First-principles data

r2SCAN+rVV10 predicts that Na4HgAs2 (space group No. 194) has a net magnetization of 0.0 Bohr magnetons per atom.
r2SCAN gives Y3RhIr2Sn3 (space group P-62m) (no spin) a volume per atom of 21 Å³ per atom.
the learned potential PET-OMat, at its own relaxed structure and not DFT's predicts that TmAg3Zn2 (space group No. 20) has a mean atomic volume of the MLFF-optimized structure of 18.17 Å³ per atom, an E_f (MLIP energies, MLIP-relaxed geometries) of -0.251 eV atom⁻¹ and a ΔE_MLIP vs. competing phases (all phases MLIP-relaxed) of -12 meV per atom.
r2SCAN predicts that V2O5 (space group No. 164) has a heat of formation of -2.4 eV atom⁻¹. In experiments on V2O5 (orthorhombic, Pmmn), the formation enthalpy is -1551 kJ/mol (298 K).
HSEsol gives K2BaBr4 (space group No. 122) a volume per atom of 33 Å³ per atom.
HSE06 gives Ba3MnPdO5 (space group No. 15) a volume per atom of 17 Å³ per atom.
PBE gives KMoF4 (space group No. 71) a heat of formation of -2.5 eV atom⁻¹.
PBE gives CoOsO4 (space group No. 216) a net magnetization of 0.2 Bohr magnetons per atom.
r2SCANh predicts that NaBeP (space group P213) has a volume per atom of 17 Å³ per atom.
r2SCAN+rVV10 predicts that CuHgSbTeSe2 (space group No. 36) has a ρ of 6.90 g/cm³ and a cohesive energy per atom of 2.74 eV atom⁻¹.
r2SCAN gives MgNi3Be2 (space group No. 191) an elastic shear modulus of 76 GPa and an elastic modulus of 193 GPa.
r2SCAN0 predicts that NaCaBe2F7 (space group No. 2) has a calculated minimum direct energy gap of 11.00 eV, a ρ of 2.85 g/cm³ and a signed distance to the hull of all other phases (positive above) of 8 meV per atom.
r2SCAN linear response gives VIrAs (space group Pnma) a spin-wave bandwidth (linear response) of 229 meV, a paramagnetic Curie temperature θ_p from linear-response theory of -865 K and a spin-wave velocity (linear response) of 71.7 km/s.
r2SCAN predicts that Ti3Fe8Al (space group No. 156) has a volume per atom of 13 Å³ per atom.
r2SCAN+rVV10 predicts that U2PtC2 (space group No. 139) has a maximum magnetic moment on an individual atom of 1.28 Bohr magnetons, a saturation magnetic polarisation J_s of 0.47 T, a modulus of the electron spin polarization P(E_F) of 30 % and an energetic preference for ferromagnetism over the lowest-lying alternative ordering of 33 meV per magnetic atom.
r2SCAN predicts that Lu2ZnGeO6 (space group No. 14) has a K_0 of 194 GPa.
r2SCAN+U gives GdAlWO6 (space group No. 149) (remark: the magnetic order is undecided) a maximum magnetic moment on an individual atom of 6.88 Bohr magnetons, a saturation magnetic polarisation J_s of 0.75 T and an energetic preference for ferromagnetism over the lowest-lying alternative ordering of 0.0 meV per magnetic atom.
r2SCAN predicts that CsFeSe2 (space group C2) has a calculated minimum direct energy gap of 1.10 eV.
DD-r2SCANH with spin-orbit coupling predicts that BaYO(BO3) (space group No. 187) has a lowest direct band-to-band transition energy minus band gap in DD-r2SCANH of 0.00 eV.
r2SCAN+rVV10 predicts that LiSrF3 (space group No. 62) has a heat of formation of -3.8 eV atom⁻¹.
r2SCAN predicts that W4NiSi3 (space group No. 140) has a heat of formation of -0.2 eV atom⁻¹.
HSE06 gives NaLiPbO3 (space group No. 15) a calculated minimum direct energy gap of 1.97 eV.
r2SCAN gives AgZrF6 (space group No. 139) a heat of formation of -2.9 eV atom⁻¹.
PBE gives Mn2NbSbO8 (space group No. 44) a heat of formation of -1.8 eV atom⁻¹.
r2SCAN+U+rVV10 gives TlMnHI2 (space group No. 123) a heat of formation of -0.5 eV atom⁻¹.
PBE predicts that NiAs-type TiAs has a net magnetization of 0.0 Bohr magnetons per atom.
HSE06 predicts that Cs3PbBr5 (space group No. 15) has a calculated minimum direct energy gap of 4.29 eV.
r2SCAN gives Ca2MnCo3Si4 (space group No. 21) a net magnetization of 0.0 Bohr magnetons per atom.
r2SCAN+rVV10 predicts that TiCCl6F2 (space group No. 2) has a ρ of 2.26 g/cm³, a signed distance to the hull of all other phases (positive above) of 33 meV per atom and a cohesive energy per atom of 3.74 eV atom⁻¹.
r2SCAN predicts that LaRu4AlGe3 (space group No. 107) has a K_0 of 158 GPa.
HSEsol gives SrAgP (space group No. 194) a calculated bandgap of 0.3 eV.
r2SCAN gives CaMgTl2 (space group No. 225) a ρ of 7.57 g/cm³, a signed distance to the hull of all other phases (positive above) of -26 meV per atom, a cohesive energy per atom of 2.32 eV atom⁻¹ and a DOS at the Fermi level of 0.22 per eV per atom.